Task: estimate the PBEsol+D3(BJ) result for ordered MgSe0.8Te0.2 (space group I-4m2).
Answer: hole effective mass (harmonic mean over directions) 0.688 m_0

Q: What does DFT-LDA give for LiZn2InTe4 (space group I-42m) (at 0.5 GPa)?
A: The hole effective mass (harmonic mean over directions) is 0.247 m_0.

Q: What does PBE+D3(BJ) give for Ga2AlP3 (space group P3m1)?
A: The hole effective mass (harmonic mean over directions) is 0.263 m_0.

Q: What does RPBE give for Zn4STe2Se (space group Pmm2)?
A: The hole effective mass (harmonic mean over directions) is 0.224 m_0.

Task: estimate the DFT (r2SCAN) result for CsTlTiCl6 (space group P3m1).
Answer: hole effective mass (harmonic mean over directions) 1.816 m_0

Q: What does rev-vdW-DF2 give for AlB7P8 (space group Pmm2) (remark: doubtful: the gap is so narrow that the bands may be inverted)?
A: The hole effective mass (harmonic mean over directions) is 0.445 m_0.

Q: What does DFT (PBEsol) give for SnGeO4 (space group P-421m) (+4.5% shear strain between [001] and [110])?
A: The hole effective mass (harmonic mean over directions) is 1.413 m_0, the elastic strain energy is 7.194 meV/atom and the shear stress is 4.739 GPa.

Task: estimate the DFT (PBE) result for K2TaNbO6 (space group R3m) (remark: doubtful).
Answer: hole effective mass (harmonic mean over directions) 1.670 m_0